Formula	Symmetry	Theory	Remark	net magnetization [μB/atom]
Er2Pt9Ga3	C2/c, monoclinic	r2SCAN	4f moments left out	0.0
Zn23Cr7TiSnN32	Cm, monoclinic	HSE06	-	0.0
PdO2 (palladium(IV) oxide)	P-3m1, trigonal	optB86b-vdW	-	0.0
ordered Mg0.25Zn0.75Se	P-43m, cubic	r2SCAN	-	0.0
HgZnGeS4	I-4, tetragonal	HSE06+D3	-	0.0
La16CuIr7O48	P-1, triclinic	r2SCAN	the magnetic order is undecided	0.0
Sc4Sb3Te	Cmmm, orthorhombic	r2SCAN+rVV10	-	0.0
TiNi14Si	P4/mmm	r2SCAN	-	0.4